First-principles data

## Na2Ca3Sb4 (sodium calcium antimonide) [#14]
r²SCAN+rVV10 results
decomposition energy ΔEd (compound minus competing phases): 21 meV atom⁻¹

## Fe5Nb2O12 [R3]
r²SCAN+rVV10 results
decomposition energy ΔEd (compound minus competing phases): 43 meV atom⁻¹

## Cu2NiO4 (copper nickel oxide) [#74]
r²SCAN results
decomposition energy ΔEd (compound minus competing phases): 5 meV atom⁻¹
DOS at EF: 0.20 per eV per atom

## Bi2Fe2Mo2O13 (bismuth iron molybdenum oxide) [#149]
r²SCAN results
decomposition energy ΔEd (compound minus competing phases): 67 meV atom⁻¹

## CaNiV2O5 (calcium nickel vanadium oxide) [#20]
r²SCAN+U results
decomposition energy ΔEd (compound minus competing phases): 76 meV atom⁻¹

## Mn2Rh4PtAlB2 [#127]
r²SCAN results
decomposition energy ΔEd (compound minus competing phases): 43 meV atom⁻¹
DOS at EF: 0.20 per eV per atom

## CuHg2AsSe4 [#8]
r²SCAN+rVV10 results
decomposition energy ΔEd (compound minus competing phases): 32 meV atom⁻¹

## CaCo2B2 [I4/mmm]
r²SCAN results
decomposition energy ΔEd (compound minus competing phases): -15 meV atom⁻¹
DOS at EF: 0.16 per eV per atom

## CaH(NH2) [#109]
r²SCAN results
decomposition energy ΔEd (compound minus competing phases): 47 meV atom⁻¹

## WMoSe4 (tungsten molybdenum selenide) [#51]
r²SCAN+rVV10 results
decomposition energy ΔEd (compound minus competing phases): -1 meV atom⁻¹

## Na2FeO4 (sodium iron oxide) [#63]
r²SCAN results
decomposition energy ΔEd (compound minus competing phases): -6 meV atom⁻¹

## Rb2NiFeCl6 [P4/mmm]
r²SCAN+U+rVV10 results
decomposition energy ΔEd (compound minus competing phases): 28 meV atom⁻¹

## Ba2MnIF5 [#71]
r²SCAN results
decomposition energy ΔEd (compound minus competing phases): 24 meV atom⁻¹

## SrIrO3 [R-3c]
r²SCAN results
decomposition energy ΔEd (compound minus competing phases): 58 meV atom⁻¹
DOS at EF: 0.37 per eV per atom

## ThI3F [C2/m]
r²SCAN+rVV10 results
decomposition energy ΔEd (compound minus competing phases): 14 meV atom⁻¹

## delafossite AgInO2 [R-3m]
r²SCAN results
decomposition energy ΔEd (compound minus competing phases): -31 meV atom⁻¹